First-principles data

| compound | space group | system | functional | remark | E_f − E_f,min for Si sites, Ni-rich limit bounded by zero native defect formation energy [eV] | E_f − E_f,min for Si sites, Al-rich limit bounded by zero native defect formation energy [eV] | formation energy relative to the most stable Si site, at the midpoint of the chemical potential range [eV] |
|---|---|---|---|---|---|---|---|
| NiAl | Pm-3m, No. 221 | silicon-on-nickel substitution (SiNi) | PBEsol | not checked against measurements | 2.84 | 0.85 | 1.85 |